{"formula": "ordered Hf0.5Ti0.5NbSi2", "sg": "Pmmm", "xc": "r2SCAN", "mean atomic volume [Å^3/atom]": 15.9}
{"formula": "ZrSiN2O", "sg": "Cc", "xc": "PBE", "ΔHf [eV per atom]": -1.81}
{"formula": "SrSnO3", "sg": "P4/mbm", "case": "-0.75% equibiaxial strain in (001)", "lab value": "unstrained SrSnO3 (Pnma): band gap = 4.16 eV", "xc": "HSE06@PBE", "calculated band gap [eV]": 2.97}
{"formula": "AuSbO2", "sg": "P3m1", "xc": "PBEsol+D3(BJ)", "remark": "doubtful: it includes the strain energy of another functional's geometry", "ΔHf [eV per atom]": -0.34}
{"formula": "ordered Cd0.5Zn0.5GeO3", "sg": "R3", "xc": "HSE06@PBE", "calculated lowest direct band-gap energy E_dir [eV]": 3.728}
{"formula": "MoFeNi", "sg": "P3m1", "xc": "PBEsol", "crystal density [g/cm³]": 9.339, "mean nearest-neighbor separation [Å]": 2.506, "lattice parameter a [Å]": 2.607, "c lattice constant [Å]": 6.356, "average Fe-site bond length (12 nearest neighbors) [Å]": 2.593}
{"formula": "HfSnN2Cl2", "case": "two-dimensional (2D) nanosheet", "xc": "HSE06", "remark": "doubtful", "ionization potential (IP) [eV]": 7.70}
{"formula": "Cr2VTe4", "sg": "C2/m", "xc": "PBEsol", "calculated band gap [eV]": 0.00}